Computed values

Task: estimate the MACE-MPA-0 (machine-learned potential) result for Al4 Co1 Ir1 Rh2 [R-3m, #166].
Answer: formation energy -0.9 eV/atom

Q: What does MS2 give for Al2 Nb3 [P4/mbm, #127] (remark: doubtful: it includes the strain energy of another functional's geometry)?
A: The formation energy is -0.3 eV/atom.

Task: estimate the HSE result for Ga2 Ir3 Ta1 [P4/mmm, #123] (at 5 GPa).
Answer: elastic constant C33 452.2 GPa, elastic constant C44 143.1 GPa, Poisson's ratio (Hill average) 0.305, longitudinal speed of sound in a polycrystal 5.197 km/s, transverse speed of sound in a polycrystal 2.751 km/s and elastic Debye temperature 378.8 K

Task: estimate the MVS result for N4 Ta2 V1 W1 [P3m1, #156] (-3.6% biaxial strain in the (0001) plane).
Answer: density of states within about 0.2 eV of the Fermi level 0.214 states/eV per atom